DFT results

compound & symmetry & theory & result \\
\hline
Rb2LiRhBr6 & P-3m1 & r2SCAN+rVV10 & shortest Rh–Br distance 2.50 angstrom; shortest Li–Br distance 2.66 angstrom; shortest Rb–Br distance 3.61 angstrom \\
BaPbCdBr$_6$ & P$\bar{3}$1c & r2SCAN+rVV10 & shortest Cd–Br distance 2.78 angstrom; shortest Pb–Br distance 3.01 angstrom; shortest Ba–Br distance 3.21 angstrom \\
C$_9$H$_{15}$NO$_4$ & P$\bar{1}$ & r2SCAN+rVV10 & shortest H–N distance 1.03 angstrom; shortest C–H distance 1.09 angstrom; shortest C–O distance 1.23 angstrom; C–C nearest-neighbor distance 1.40 angstrom \\
NaTlZnCl$_4$ & P2$_1$/m & r2SCAN+rVV10 & shortest Zn–Cl distance 2.24 angstrom; shortest Na–Cl distance 2.76 angstrom; shortest Tl–Cl distance 3.06 angstrom \\